Calculations on LaAuGa6 in P4/mmm (+2% biaxial strain in the (100) plane, other dimensions held) with r2SCAN+rVV10 yield a density of states within about 0.2 eV of the Fermi energy of 0.262 states/eV per atom.

Calculations on CrHfWN3 in No. 156 (on the lattice of CrTiWN3) with r2SCAN+rVV10 yield a density of states within about 0.2 eV of the Fermi energy of 0.400 states/eV per atom.